First-principles data

gallium zinc oxide (amorphous, 1 Ga per 1 Zn), Zn atom (bonded to 5 O; to 4 O without the defect; 2.83 Å from the defect) at an O vacancy (charge +2; the missing O was bonded to 1 Ga and 2 Zn; nearest metals Zn at 1.9 Å, Ga at 2.4 Å, Zn at 2.4 Å, Ga at 2.7 Å and Zn at 2.8 Å); LAK on r2SCAN geometries (remark: such values missed their lab check; a learned potential made the glass; the sign means little, as η is near 1); QCC C_Q for Zn-67: -12.2 MHz
gallium zinc oxide (amorphous, 1 Ga per 2 Zn), Zn atom (bonded to 4 O; 3.61 Å from the defect) at an O vacancy holding two H (charge +2; as one H on metal and a hydroxyl; the missing O was bonded to 2 Ga and 1 Zn; nearest metals Ga at 1.9 Å, Ga at 1.9 Å, Ga at 2.9 Å, Zn at 3.0 Å and Zn at 3.3 Å); r²SCAN (remark: such values missed their lab check; a learned potential made the glass); QCC C_Q for Zn-67: 19.1 MHz; η_Q: 0.65
indium zinc oxide (amorphous, 2 In per 1 Zn), Zn atom (bonded to 4 O; to 5 O without the defect; 2.64 Å from the defect) at interstitial H (charge -1; as H on metal; nearest metals In at 1.8 Å, In at 1.9 Å, Zn at 2.6 Å, In at 3.2 Å and Zn at 3.5 Å); HSE06 on r2SCAN geometries (remark: such values missed their lab check; a learned potential made the glass; usually not the lowest form at this charge); QCC C_Q for Zn-67: 22.5 MHz
amorphous In-Ga-Zn-O (In:Ga:Zn = 5:1:6), Zn atom (bonded to 4 O; 3.59 Å from the defect) at an O vacancy with one H 3.7 Å away (charge -1; as H on metal; the missing O was bonded to 2 In and 2 Zn; the metals nearest to the vacant site are Zn at 1.8 Å, In at 2.0 Å, Zn at 2.3 Å, In at 2.7 Å and In at 3.4 Å); r²SCAN (remark: such values missed their lab check; a learned potential made the glass; it may ionize in a larger cell; metals trap two of the electrons, and in HSE06 such forms are almost never as stable as charge +1); QCC C_Q for Zn-67: -12.0 MHz; η_Q: 0.70
amorphous In-Ga-Zn-O (In:Ga:Zn = 2:1:3), Zn atom (bonded to 3 O at 1.86 to 2.01 Å), quenched sample no. 3, free of defects; r²SCAN (remark: such values missed their lab check; a learned potential made the glass); QCC C_Q for Zn-67: 46.0 MHz; η_Q: 0.78
indium zinc oxide (amorphous, 1 In per 3 Zn), Zn atom (neighbours O at 1.95, 1.98 and 2.02 Å; H at 1.76 Å; nearest metal Zn at 2.90 Å; 1.76 Å from the defect) at an O vacancy holding two H (charge +2; as one H on metal and a hydroxyl; the missing O was bonded to 4 Zn; nearest metals Zn at 1.9 Å, Zn at 1.9 Å, Zn at 2.1 Å, Zn at 3.2 Å and Zn at 3.4 Å); LAK on r2SCAN geometries (remark: such values missed their lab check; a learned potential made the glass); QCC C_Q for Zn-67: 12.2 MHz; η_Q: 0.68
gallium zinc oxide (amorphous, 2 Ga per 1 Zn), Zn atom (bonded to 4 O; 2.54 Å from the defect) at interstitial H (charge +1; as a hydroxyl; nearest metals Ga at 2.4 Å, Zn at 2.5 Å, Zn at 2.6 Å, Ga at 2.7 Å and Ga at 3.0 Å); HSE06 on r2SCAN geometries (remark: such values missed their lab check; a learned potential made the glass; includes a lasting rearrangement of the glass); QCC C_Q for Zn-67: 22.2 MHz
amorphous In-Ga-Zn oxide (In:Ga:Zn = 1:3:6), Zn atom (bonded to 3 O; to 4 O without the defect; 1.58 Å from the defect) at an O vacancy (charge 0; the missing O was bonded to 2 Ga and 2 Zn; nearest metals Ga at 1.5 Å, Zn at 1.6 Å, Zn at 2.3 Å, Ga at 2.7 Å and Ga at 3.5 Å); r²SCAN (remark: such values missed their lab check; a learned potential made the glass); QCC C_Q for Zn-67: 22.3 MHz; η_Q: 0.12
amorphous In-Ga-Zn-O (In:Ga:Zn = 5:1:3), Zn atom (bonded to 5 O; 3.91 Å from the defect) at two interstitial H from a split H2 (charge 0; as one H on metal and a hydroxyl; the metals nearest to either H are Zn at 1.7 Å, Zn at 2.0 Å, In at 2.5 Å, In at 2.6 Å and In at 2.6 Å); r²SCAN (remark: such values missed their lab check; a learned potential made the glass); QCC C_Q for Zn-67: 12.1 MHz; η_Q: 0.41
indium zinc oxide (amorphous, 1 In per 5 Zn), Zn atom (bonded to 3 O; to 4 O without the defect; 2.28 Å from the defect) at an O vacancy holding one H (charge +1; as H on metal; the missing O was bonded to 1 In and 3 Zn; nearest metals In at 2.0 Å, Zn at 2.1 Å, Zn at 2.3 Å, Zn at 3.1 Å and Zn at 3.2 Å); LAK on r2SCAN geometries (remark: such values missed their lab check; a learned potential made the glass); QCC C_Q for Zn-67: 43.9 MHz
amorphous In-Ga-Zn oxide (In:Ga:Zn = 1:1:2), Zn atom (bonded to 4 O; 3.31 Å from the defect) at an O vacancy (charge 0; the missing O was bonded to 1 Ga and 3 Zn; nearest metals Ga at 1.4 Å, Zn at 1.7 Å, Zn at 1.7 Å, Zn at 2.3 Å and Zn at 3.3 Å); r²SCAN (remark: such values missed their lab check; a learned potential made the glass); QCC C_Q for Zn-67: -22.4 MHz; η_Q: 0.44
indium zinc oxide (amorphous, 1 In per 2 Zn), Zn atom (bonded to 4 O; 3.36 Å from the defect) at an O vacancy (charge 0; the missing O was bonded to 2 In and 1 Zn; nearest metals In at 1.6 Å, Zn at 1.6 Å, In at 2.1 Å, Zn at 2.9 Å and Zn at 3.2 Å); r²SCAN (remark: such values missed their lab check; a learned potential made the glass); QCC C_Q for Zn-67: 20.2 MHz; η_Q: 0.28
amorphous Ga-Zn oxide (Ga:Zn = 1:5), Zn atom (bonded to 4 O; 2.38 Å from the defect) at interstitial H (charge -1; as a hydroxyl; nearest metals Zn at 2.4 Å, Zn at 2.5 Å, Zn at 2.5 Å, Zn at 2.6 Å and Ga at 2.8 Å); r²SCAN (remark: such values missed their lab check; a learned potential made the glass; metals trap two of the electrons, and in HSE06 such forms are almost never as stable as charge +1; includes a lasting rearrangement of the glass; the sign means little, as η is near 1); QCC C_Q for Zn-67: -14.9 MHz; η_Q: 0.96
indium zinc oxide (amorphous, 1 In per 1 Zn), Zn atom (bonded to 4 O; 2.35 Å from the defect) at an O vacancy (charge +2; the missing O was bonded to 2 In and 2 Zn; nearest metals In at 2.1 Å, In at 2.2 Å, Zn at 2.4 Å, Zn at 2.7 Å and Zn at 3.3 Å); LAK on r2SCAN geometries (remark: such values missed their lab check; a learned potential made the glass); QCC C_Q for Zn-67: -20.7 MHz
amorphous In-Ga-Zn-O (In:Ga:Zn = 1:1:4), Zn atom (bonded to 4 O; 3.73 Å from the defect) at an O vacancy holding one H (charge -1; as H on metal; the missing O was bonded to 1 In, 1 Ga and 2 Zn; nearest metals Ga at 1.9 Å, Zn at 2.1 Å, In at 2.4 Å, Zn at 2.6 Å and In at 3.3 Å); HSE06 on r2SCAN geometries (remark: such values missed their lab check; a learned potential made the glass; it may ionize in a larger cell; metals trap two of the electrons, and in HSE06 such forms are almost never as stable as charge +1); QCC C_Q for Zn-67: 24.8 MHz
amorphous In-Ga-Zn oxide (In:Ga:Zn = 2:3:1), Zn atom (bonded to 4 O; 3.02 Å from the defect) at an O vacancy holding two H (charge 0; as two H on metals; the missing O was bonded to 2 In and 1 Ga; nearest metals Ga at 1.8 Å, In at 2.1 Å, In at 2.5 Å, Ga at 3.0 Å and Zn at 3.0 Å); LAK on r2SCAN geometries (remark: such values missed their lab check; a learned potential made the glass; the sign means little, as η is near 1); QCC C_Q for Zn-67: -17.8 MHz
amorphous In-Ga-Zn-O (In:Ga:Zn = 4:2:3), Zn atom (bonded to 4 O; 3.22 Å from the defect) at an O vacancy (charge +2; the missing O was bonded to 4 In; nearest metals In at 2.3 Å, In at 2.5 Å, In at 2.6 Å, Zn at 3.2 Å and In at 3.4 Å); HSE06 on r2SCAN geometries (remark: such values missed their lab check; a learned potential made the glass); QCC C_Q for Zn-67: -32.6 MHz
amorphous InGaZnO4 of low density (5.24 g/cm³), Zn atom (neighbours O at 1.91, 1.98 and 2.05 Å; H at 1.62 Å; nearest metal Zn at 2.76 Å; 1.62 Å from the defect) at an O vacancy with one H 2.6 Å away (charge -1; as H on metal; the missing O was bonded to 2 In and 2 Zn; the metals nearest to the vacant site are In at 1.6 Å, In at 2.0 Å, Zn at 2.2 Å, Zn at 2.3 Å and Ga at 3.4 Å); LAK on r2SCAN geometries (remark: such values missed their lab check; a learned potential made the glass; metals trap two of the electrons, and in HSE06 such forms are almost never as stable as charge +1; the sign means little, as η is near 1); QCC C_Q for Zn-67: 24.0 MHz; η_Q: 0.87
amorphous In-Ga-Zn-O (In:Ga:Zn = 1:2:1), Zn atom (bonded to 4 O at 1.93 to 2.11 Å), quenched sample no. 7, free of defects; r²SCAN (remark: such values missed their lab check; a learned potential made the glass); QCC C_Q for Zn-67: 21.7 MHz; η_Q: 0.67
amorphous In-Ga-Zn-O (In:Ga:Zn = 3:2:1), Zn atom (bonded to 4 O; to 5 O without the defect; 3.46 Å from the defect) at an O vacancy holding one H (charge -1; as H on metal; the missing O was bonded to 1 In, 1 Ga and 2 Zn; nearest metals Ga at 1.8 Å, Zn at 2.1 Å, In at 2.4 Å, Zn at 2.7 Å and Ga at 3.2 Å); HSE06 on r2SCAN geometries (remark: such values missed their lab check; a learned potential made the glass; it may ionize in a larger cell; metals trap two of the electrons, and in HSE06 such forms are almost never as stable as charge +1); QCC C_Q for Zn-67: 26.0 MHz
amorphous In-Ga-Zn-O (In:Ga:Zn = 2:1:2), Zn atom (neighbours O at 1.94, 1.98, 2.04 and 2.18 Å; nearest metal In at 3.04 Å; 2.11 Å from the defect) at an O vacancy (charge +2; the missing O was bonded to 2 In, 1 Ga and 1 Zn; nearest metals Ga at 1.6 Å, Zn at 2.1 Å, In at 2.6 Å, In at 2.8 Å and Zn at 3.4 Å); r²SCAN (remark: such values missed their lab check; a learned potential made the glass; the sign means little, as η is near 1); QCC C_Q for Zn-67: -18.0 MHz; η_Q: 0.98
amorphous In-Ga-Zn oxide (In:Ga:Zn = 3:1:1), Zn atom (bonded to 4 O; 3.66 Å from the defect) at interstitial H (charge -1; as H on metal; nearest metals Zn at 1.6 Å, In at 2.3 Å, In at 2.6 Å, Zn at 3.7 Å and Ga at 3.7 Å); LAK on r2SCAN geometries (remark: such values missed their lab check; a learned potential made the glass; usually not the lowest form at this charge; includes a lasting rearrangement of the glass); QCC C_Q for Zn-67: -31.5 MHz